At the r2SCAN+D3(BJ) level, ZrP2O6H2 in P-3m1 (-0.8% biaxial strain in the (0001) plane) shows an orientationally averaged effective hole mass (harmonic average) of 1.829 mₑ, an elastic strain energy of 1.264 meV atom⁻¹ and an avg. in-plane stress (+ = tension) of -1.797 GPa. According to r2SCAN, GdNiO2 in P4/mmm (at 12 GPa) has an electronic density of states near the Fermi level (within about 0.2 eV) of 0.123 states/eV per atom, a spin polarization P close to the Fermi level of 66.30 % and a maximum spin magnetic moment on a single atom of 6.769 μ_B. At the MACE-MPA-0 (machine-learned potential) level, InAuPd2 in P4/mmm shows a minimum optical phonon frequency ω_min at the Γ point (imaginary modes negative) of 84.33 cm^-1. According to SevenNet-l3i5 (machine-learned potential), VNiGe in I4/mmm has an E_form of -0.25 eV per atom. At the PBEsol level, BaCo2Si in P63/mmc (-3.6% biaxial strain in the (0001) plane) shows a net spin moment of 0.19 μB per atom. At the PBEsol level, TiLiSe2 in R-3m shows a net spin moment of 0.07 μB per atom. According to r2SCAN, Al4PtNiCo4Ir2Ti4 in I-42m (-2% uniaxial strain along [001]) has an electronic density of states near the Fermi level (within about 0.4 eV) of 0.333 states/eV per atom, a spin polarization P close to the Fermi level of 69.16 %, a maximum spin magnetic moment on a single atom of 1.456 μ_B, an elastic strain energy of 3.460 meV atom⁻¹ and a σ_uniaxial (tensile > 0) of -4.091 GPa. According to r2SCANh, AgLi2F3 in P-3m1 (at 4.5 GPa) has a strong-absorption onset (α = 10 μm⁻¹) of 5.311 eV, an optical reflectance for 589 nm light of 6.310 %, a 589 nm refractive index of 1.671, an Im(ñ) at 589 nm of 0.000, a 193 nm refractive index of 1.802 and an Im(ñ) at 193 nm of 0.619. According to PBEsol, CoFe2Ni3 in Amm2 has an electronic density of states near the Fermi level (within about 0.2 eV) of 0.926 states/eV per atom, a spin polarization P close to the Fermi level of -57.64 % and a maximum spin magnetic moment on a single atom of 2.478 μ_B. According to rev-vdW-DF2, BiGaSe2Te in P3m1 has an E_form of -0.30 eV per atom. According to PBEsol, La3POS2 in C2/m has an E_form of -2.21 eV per atom. At the AK13 level, S in P21/c shows an average electron effective mass of 2.25 mₑ. According to MACE-MPA-0 (machine-learned potential), In8NiSc2 in P4/mmm has an elastic modulus C44 of 23.30 GPa, a Poisson's ratio from the Hill-averaged bulk and shear moduli of 0.322, a longitudinal wave velocity of the polycrystalline aggregate of 3.639 km/s, a polycrystalline transverse sound velocity of 1.863 km/s and a θD from elastic constants of 220.4 K. At the PBEsol level, HfFeBC in P4/nmm (+4.5% biaxial strain in the (001) plane) (remark: not the ground state) shows a strain along the (001) plane normal of -2.562 %. At the r2SCAN level, LiAgNaTaTe4 in P222 shows a D_calc of 4.281 g/cm³, an average nearest-neighbor distance of 2.735 Å, a lattice constant a of 6.301 Å, a unit cell dimension b of 6.731 Å, a cell parameter along the c axis of 7.583 Å and a mean distance d_avg of the 4 nearest atoms from the Na site of 3.111 Å. At the LDA level, SrBi2S4 in R3m (R3m order with 10% unlike pairs) (remark: doubtful: it includes the strain energy of another functional's geometry) shows an E_form of -1.01 eV per atom.